{"formula": "Pmc21 AlGaN2(100) [wurtzite (11-20)] on Fm-3m KF(100)", "xc": "r²SCAN+rVV10 with HSE06 band edges", "Ev(AlGaN₂) - Ev(KF) [eV]": 6.24, "Ec(AlGaN₂) - Ec(KF) [eV]": 2.23}
{"formula": "R3̄m BaSiF₆(112̄0) deposited on Cmcm BaZnOS(110)", "xc": "r²SCAN+rVV10 with HSE06 band edges", "Ev(BaSiF₆) - Ev(BaZnOS) [eV]": -4.96, "Ec(BaSiF₆) - Ec(BaZnOS) [eV]": 1.98}
{"formula": "(Pr,Sc)Ox-inserted amorphous SiO₂/HfO₂ (inserted cations: 75% Pr, 25% Sc)", "xc": "r2SCAN", "remark": "a learned potential made the glass", "threshold voltage shift ΔVth [V]": -0.651, "thickness added by the inserted layer [Å]": 2.61, "formation energy per cation from the crystalline oxide [eV]": -0.322}
{"formula": "LaOCl/WSSe vdW heterojunction", "xc": "r²SCAN+rVV10 with HSE06 band edges", "Ec(LaOCl) - Ec(WSSe) [eV]": 1.10}
{"formula": "Cmc2₁ Bi₂GeO₅(100) deposited on Fd3̄m Si(100)", "xc": "r²SCAN+rVV10 with HSE06 band edges", "Ev(Bi₂GeO₅) - Ev(Si) [eV]": -1.77, "Ec(Bi₂GeO₅) - Ec(Si) [eV]": 0.647}
{"formula": "Pm3̄m ScPt(111)/Pmc2₁ AlInN₂(100) [wurtzite (11-20)] interface, lattice match 2", "xc": "r²SCAN+rVV10", "remark": "this method failed a lab check: work of separation", "ideal work of separation [J/m^2]": 3.14}
{"formula": "I4/mcm CsN3(110) on P42/mnm SnO2(101)", "xc": "r²SCAN+rVV10", "ideal work of separation [J/m^2]": 0.250, "minimum atom–atom distance between film and substrate [Å]": 3.06, "interface dipole [eV]": -2.38}
{"formula": "PtSe₂/MoSi₂N₄ vdW heterojunction", "xc": "r²SCAN+rVV10 with HSE06 band edges", "remark": "this method failed a lab check: barrier for holes", "Ev(MoSi₂N₄) - Ev(PtSe₂) [eV]": -0.158}
{"formula": "Fddd Sc₂Te₃(001) deposited on F4̄3m YNiBi(110)", "xc": "r²SCAN+rVV10 with HSE06 band edges", "Ev(Sc₂Te₃) - Ev(YNiBi) [eV]": -0.0685, "Ec(Sc₂Te₃) - Ec(YNiBi) [eV]": 0.0410}
{"formula": "ZrHf₂C₃", "sg": "No. 164", "xc": "r2SCAN", "work of adhesion at the interface with Cu(111) calculated with the r2SCAN functional [J/m^2]": 2.05}
{"formula": "Mg/InP(110) interface", "xc": "r²SCAN with HSE06 band edges", "remark": "this method failed a lab check: a barrier's change between two contacts on one III–V crystal; this method failed a lab check: a barrier's change between two nitrides or other such compounds on Si or Ge", "n-type SBH [eV]": -0.152, "p-type SBH [eV]": 1.49}
{"formula": "P6₃/mmc CuS(0001)/Fm3̄m Cu(111) interface, lattice match 2", "xc": "r²SCAN+rVV10", "ideal work of separation [J/m^2]": 1.80, "minimum atom–atom distance between film and substrate [Å]": 2.27, "work function of CuS minus that of Cu [eV]": 0.815}
{"formula": "Pm3̄n Nb₃Au(100) contact on I4₁/amd TiO₂(112)", "xc": "r²SCAN+rVV10 with HSE06 band edges", "remark": "this method failed a lab check: a barrier's change between two metals on one substrate", "n-type SBH [eV]": 0.248, "p-type SBH [eV]": 3.34}
{"formula": "Ti3N2", "sg": "R-3c", "xc": "r2SCAN", "mass density [g cm⁻³]": 5.12, "energy relative to the most stable decomposition products [meV per atom]": 55, "energy of cohesion [eV per atom]": 6.35, "electronic DOS g(EF) [per eV per atom]": 0.39}
{"formula": "Pm3̄m Sr₃SnO(110)/P6̄2m Pt₂Ge(101̄0) interface", "xc": "r²SCAN+rVV10", "ideal work of separation [J/m^2]": 2.01, "minimum atom–atom distance between film and substrate [Å]": 2.62, "work function of Sr₃SnO minus that of Pt₂Ge [eV]": -3.16}
{"formula": "D03 GaFe₃(311)", "xc": "r2SCAN", "workfunction [eV]": 4.00}
{"formula": "Fm3̄m HoS(100)/P6/mmm NbAu₂(112̄0) interface", "xc": "r²SCAN+rVV10", "ideal work of separation [J/m^2]": 2.39, "minimum atom–atom distance between film and substrate [Å]": 2.96, "work function of HoS minus that of NbAu₂ [eV]": -2.68}
{"formula": "I4₁/amd Sn(100)/P4/mmm FePt(001) interface", "xc": "r²SCAN+rVV10", "ideal work of separation [J/m^2]": 2.83, "minimum atom–atom distance between film and substrate [Å]": 2.64, "work function of Sn minus that of FePt [eV]": -0.503}
{"formula": "I4/mcm Co₂B(101) contact on Cmce KO(110)", "xc": "r²SCAN+rVV10 with HSE06 band edges", "remark": "this method failed a lab check: a barrier's change between two metals on one substrate", "n-type SBH [eV]": 2.46, "p-type SBH [eV]": 1.77}
{"formula": "(Li,Ra)Ox-inserted amorphous SiO₂/HfO₂ (inserted cations: 50% Li, 50% Ra)", "xc": "r2SCAN", "remark": "a learned potential made the glass", "threshold voltage shift ΔVth [V]": -1.61, "thickness added by the inserted layer [Å]": 2.34, "formation energy per cation from the crystalline oxide [eV]": -1.10}
{"formula": "GaP₀.₁₈₇₅As₀.₈₁₂₅/GaP₀.₆₂₅As₀.₃₇₅ heterostructure on a (001) GaAs substrate", "xc": "HSE06 with spin–orbit coupling", "Ec(GaAs₀.₃₇₅P₀.₆₂₅) - Ec(GaAs₀.₈₁₂₅P₀.₁₈₇₅) [eV]": 0.114, "Ev(GaAs₀.₈₁₂₅P₀.₁₈₇₅) - Ev(GaAs₀.₃₇₅P₀.₆₂₅) [eV]": 0.109, "calculated energy gap of GaP0.1875As0.8125 [eV]": 1.46, "calculated energy gap of GaP0.625As0.375 [eV]": 1.68}
{"formula": "GeNbTe₆", "sg": "No. 6", "xc": "r2SCAN", "V/N [Å³ per atom]": 29.8}
{"formula": "Cu(001) deposited on YF₃(111)", "xc": "r²SCAN+rVV10 with HSE06 band edges", "n-type SBH [eV]": 3.95}
{"formula": "Fm3̄m TaN(100)/I4̄2d AgInTe₂(110) interface, lattice match 2", "xc": "r²SCAN+rVV10", "minimum atom–atom distance between film and substrate [Å]": 2.85, "interface dipole [eV]": -1.60}
{"formula": "Pnma Sr₃SiO(010)/P3₂21 SiO₂(101̄1) interface, lattice match 3", "xc": "r²SCAN+rVV10", "minimum atom–atom distance between film and substrate [Å]": 1.59}
{"formula": "Pnnm PtGe₂(010) contact on C2/m Al₂O₃(100)", "xc": "r²SCAN+rVV10 with HSE06 band edges", "remark": "this method failed a lab check: a barrier's change between two metals on one substrate", "n-type SBH [eV]": 2.00, "p-type SBH [eV]": 4.63}
{"formula": "F-43m SiGe(110) on P63/m Ba4Ta2O9(0001)", "xc": "r²SCAN+rVV10 with HSE06 band edges", "Ev(SiGe) - Ev(Ba₄Ta₂O₉) [eV]": 3.16, "Ec(SiGe) - Ec(Ba₄Ta₂O₉) [eV]": -1.43}
{"formula": "Fm3̄m HfC(100)/P6₃/mmc Zn(0001) interface", "xc": "r²SCAN+rVV10", "ideal work of separation [J/m^2]": 1.75, "minimum atom–atom distance between film and substrate [Å]": 2.04, "work function of HfC minus that of Zn [eV]": 0.0101}
{"formula": "P4/nmm LaCuOSe(102) deposited on F4̄3m GaAs(100), lattice match 2", "xc": "r²SCAN+rVV10 with HSE06 band edges", "Ev(LaCuOSe) - Ev(GaAs) [eV]": -0.656, "Ec(LaCuOSe) - Ec(GaAs) [eV]": 0.662}
{"formula": "P4₁2₁2 TeO₂(110)/Pnma GeSe(100) interface, lattice match 2", "xc": "r²SCAN+rVV10", "ideal work of separation [J/m^2]": 0.230, "minimum atom–atom distance between film and substrate [Å]": 2.65, "interface dipole [eV]": -0.211}
{"formula": "Fm3̄m RbH(100)/I4̄ Cu₂ZnGeTe₄(001) interface", "xc": "r²SCAN+rVV10", "ideal work of separation [J/m^2]": 0.843, "minimum atom–atom distance between film and substrate [Å]": 1.61, "interface dipole [eV]": -2.61}
{"formula": "Pbcn W₂C(010) contact on I4̄2d CaGeN₂(100)", "xc": "r²SCAN+rVV10 with HSE06 band edges", "remark": "this method failed a lab check: a barrier's change between two metals on one substrate", "n-type SBH [eV]": 2.21, "p-type SBH [eV]": 1.80}